First-principles data

## Sr3Ru(CN)4 in P1
r²SCAN+rVV10 results
mass density: 3.72 g/cm³
cohesive energy (E<sub>coh</sub>): 5.80 eV/atom

## Hf<sub>3</sub>CN<sub>2</sub> in #71
PBEsol results
mass density: 13.62 g/cm³
electronic density of states at the Fermi level N(E<sub>F</sub>): 0.27 per eV per atom

## famatinite-type Cu<sub>3</sub>SbSe<sub>4</sub>
r²SCAN+rVV10 results
mass density: 5.85 g/cm³
ΔE vs. competing phases: -5 meV per atom
cohesive energy (E<sub>coh</sub>): 3.47 eV/atom
electronic density of states at the Fermi level N(E<sub>F</sub>): 0.23 per eV per atom
measured: density 5.77 g/cm³

## Li3AlF6 in R3
r²SCAN results
mass density: 2.92 g/cm³
cohesive energy (E<sub>coh</sub>): 4.83 eV/atom